First-principles data

In4Al2As3P3 (space group P3m1, #156) by DFT-r2SCAN -> mean electron effective mass 0.10 electron masses
Ba6GeO8 (space group Fm-3m) by DFT-PBEsol -> mean electron effective mass 0.39 electron masses
RbRhS2 (space group R3m, #160) by vdW-DF2 -> mean electron effective mass 0.48 electron masses
Cs2KNb3O9 (space group P3m1) by LAK -> mean electron effective mass 1.66 electron masses
Li2CuSbS4 (space group I-4, #82) by DFT-PBEsol -> mean electron effective mass 0.30 electron masses
Rb4HFBr2 (space group P2/m) by DFT-PBEsol (remark: doubtful) -> mean electron effective mass 0.96 electron masses
SnGeSeTe (space group R3m, #160) by DFT-r2SCAN -> mean electron effective mass 0.23 electron masses
PbMg4Te2Se3 (space group Cm, #8) by DFT-PBEsol -> mean electron effective mass 0.70 electron masses
MgCdHgS3 (space group Imm2, #44) by DFT-PBEsol -> mean electron effective mass 0.13 electron masses
KGeP (space group P3m1, #156) by r2SCAN-L (remark: doubtful) -> mean electron effective mass 0.30 electron masses
Rb2MgGeO4 (space group I-4, #82) by DFT-r2SCAN -> mean electron effective mass 0.39 electron masses
RaSrSe2 (space group R-3m, #166) by r2SCAN+SOC -> mean electron effective mass 0.42 electron masses
AgCd2GaS4 (space group I-42m, #121) by mBJ -> mean electron effective mass 0.25 electron masses
Na2SrSnS4 (space group I-42m, #121) by LDA+SOC -> mean electron effective mass 0.28 electron masses
Rb2KInI2Br2 (space group P2/m) by DFT (LDA) (remark: doubtful) -> mean electron effective mass 0.50 electron masses
Sr2ZnO2Br2 (space group C2/m, #12) by HLE16 -> mean electron effective mass 0.50 electron masses
CaPbTeBr2 (space group P2/m, #10) by DFT-r2SCAN -> mean electron effective mass 0.36 electron masses
BaLuO6Cl (space group P312, #149) by DFT-PBEsol -> mean electron effective mass 0.60 electron masses
BeZn3SeTe3 (space group Pmm2, #25) by r2SCAN+rVV10 -> mean electron effective mass 0.22 electron masses
RaCd2P2 (space group P-3m1, #164) by DFT-r2SCAN -> mean electron effective mass 0.10 electron masses
In3ScAl2Sb6 (space group Pmm2, #25) by DFT-PBEsol -> mean electron effective mass 0.37 electron masses
InAsO3 (space group R3m) by TASK -> mean electron effective mass 0.45 electron masses
RbClF (space group I4/mmm, #139) by DFT-PBEsol -> mean electron effective mass 1.46 electron masses
MgGa2S2Te2 (space group C2, #5) by DFT-r2SCAN (remark: doubtful) -> mean electron effective mass 0.27 electron masses